Simulation summary

## Co native oxide surface model: wurtzite CoO(0001), 5.7 OH/nm², all bridging, reaction [C2H3O2]* + MoO2Cl2 → Cl* + [C2H3O2]MoO2Cl* at a full inhibitor layer of acetic acid (bound by AcOH + OH* → C2H3O2* + H2O; 5.7 per nm²), 10 Pa gas pressure, 1.40 nm² cell
transition-state theory on HSE06-D3(BJ)//r2SCAN+rVV10 results
remark: not checked against measurements; from a constrained structure, not a true saddle; its electronic state is in doubt; with estimated vibrations
log10 of the forward rate per site in s⁻¹ at 400 °C, ignoring the reverse reaction: 2.9

## reaction Al(EtCp)I* → Al(EtCp)* + I* on Al/Ir-terminated IrAl(110)
harmonic transition-state theory on optB88-vdW//rev-vdW-DF2 results
remark: the same calculation in rev-vdW-DF2 missed its lab check on barriers; the barrier may be far too high, as the path may not begin at the reactant's lowest pose; no saddle, as the path falls straight to the products
log10 of the forward rate coefficient in s⁻¹ at 200 °C: 10.1
log10 of the forward rate coefficient in s⁻¹ at 300 °C: 10.8
log10 of the forward rate coefficient in s⁻¹ at 400 °C: 11.3
log10 kb (s⁻¹ per site, unit coverages) at 300 °C: 7.2